DFT results

| Formula | Space group | System | Method | Remark | Net magnetic moment [μB per atom] |
|---|---|---|---|---|---|
| VTe2 (vanadium ditelluride) | #164 | - | r²SCAN | - | 0.42 |
| Co2Nb | #194 | -1.5% uniaxial strain along [0001] | HISS | - | 1.53 |
| CrAs2Se6 | R3 | - | rev-vdW-DF2 | - | 0.23 |
| Ti4CoHg | P4/mmm | - | mBEEF | - | 0.06 |
| Co2Np | #227 | +2.25% biaxial strain in the (001) plane | r²SCAN | - | 0.62 |
| CuFeO4Sr2 | #12 | at 1.5 GPa | PBE0 | - | 0.00 |
| AlO6RuSr2 | #225 | - | rSCAN | not the ground state | 0.30 |
| CrIn2S2Se2 | #74 | spins alternating (110) planes | PBEsol | - | 0.00 |
| Co4PtRh3 | R3m | at 2.5 GPa | PBEsol | - | 0.96 |
| Br2IV | #40 | spins up-down-up-down | vdW-DF2 | - | 0.00 |
| FePd3Ni12 | P4/mmm | - | r²SCAN | - | 0.80 |
| MnOSeTl | #129 | - | BEEF-vdW | - | 0.97 |
| AlCrPt | #194 | - | vdW-DF-cx | not the ground state | 1.07 |
| CoNi2Ga | P4/mmm | -2% biaxial strain in the (001) plane | r²SCAN | - | 0.55 |
| FeIr7 | #225 | - | r²SCAN | - | 0.00 |
| FeGaIr2 | #225 | at 6 GPa | LDA | - | 1.01 |
| Fe5GeNi6 | #12 | - | HSE12s | - | 1.71 |
| Hf3Te8V | #166 | - | rev-vdW-DF2 | doubtful | 0.00 |
| AsCdGdO | #129 | - | HLE17 | - | 1.75 |
| NiPt7 | #139 | - | PBEsol | not the ground state | 0.00 |
| Co8TiY3 | #160 | - | LDA | - | 0.00 |
| Mn3Si (trimanganese silicide) | #194 | spins up-up-down | HSE06 | - | 0.61 |
| Al2Co3Cu | #156 | at 6 GPa | PBEsol | - | 0.55 |
| CoF4Rb2 | #139 | spins alternating (110) planes | HSE06 | - | 0.00 |